Ga6Te2Se3S in P3m1 by r²SCAN+D3(BJ) -> hole mass (harmonic mean over directions) 0.300 m_e, shear modulus (Hill average) 19.95 GPa, Young's modulus (Hill average) 49.28 GPa, elastic constant C11 97.74 GPa, elastic constant C12 23.80 GPa
Pd7W in I4/mmm, no. 139, at 1.5 GPa by r²SCAN -> density of states within about 0.2 eV of the Fermi level 0.691 states/eV per atom
AgPt6Zr in P4/mmm, no. 123, +2.4% biaxial strain in the (001) plane by SCAN -> calculated band gap 0.00 eV
C6H2Br2N2O in P212121, at 3 GPa by BLYP+D3(BJ) -> electron effective mass 3.53 electron masses
WIrNi4 in F-43m by r²SCAN -> lattice constant a 6.539 Å, density 14.51 g/cm³, mean distance to the nearest neighbour 2.445 Å, shortest distance from Ni to its first shell of neighbours 2.312 Å, longest distance from Ni to its first shell of neighbours 2.312 Å
Cu2Ta in I4/mmm, no. 139 by SG4 -> density of states within about 0.2 eV of the Fermi level 0.798 states/eV per atom, mean Fermi velocity 5.384 10⁵ m/s, shear modulus (Hill average) 55.40 GPa, Young's modulus (Hill average) 150.9 GPa, elastic constant C11 229.7 GPa, elastic constant C12 158.9 GPa
RuNb3 in Pm-3n, no. 223, -1% uniaxial strain along [111] by GGA-PBEsol -> volume 16.6 Å³ per atom
In5AlP5Sb in Pmm2, -2% uniaxial strain along [100] by r²SCAN -> longest distance from Al to its first shell of neighbours 2.427 Å, mean transverse strain 0.544 %
TlPVO4 in C2/c, no. 15 by r²SCAN -> magnetic moment 0.00 μB per atom
Pt2HfSe3Te3 in P31m, no. 157 by r²SCAN (remark: doubtful: it includes the strain energy of another functional's geometry) -> formation energy -0.64 eV per atom
VFeGaC in P-3m1 by DFT-LDA -> density of states within about 0.2 eV of the Fermi level 0.604 states/eV per atom, spin polarisation near the Fermi level -50.05 %, largest spin moment on one atom 1.184 μB
SnIn2P in P6_3/mmc, no. 194 by HSE -> bulk modulus 54 GPa
C22H14N2 in P2_1/c, no. 14, at 2 GPa by r²SCAN+rVV10 -> hole mass (harmonic mean over directions) 1.947 m_e
MoSnS2Se2 in Pm, no. 6, at 2 GPa by r²SCAN -> density of states within about 0.2 eV of the Fermi level 0.304 states/eV per atom
Ba2SrY3Ag3Sn3 in Imm2, -2% biaxial strain in the (100) plane by r²SCAN -> lattice constant a 5.606 Å, lattice constant b 16.23 Å, lattice constant c 7.623 Å, density 6.264 g/cm³, mean distance to the nearest neighbour 3.254 Å, shortest distance from Sr to its first shell of neighbours 3.219 Å
Ag9NTe3 in Pm-3m, no. 221 by HSE -> calculated band gap 0.00 eV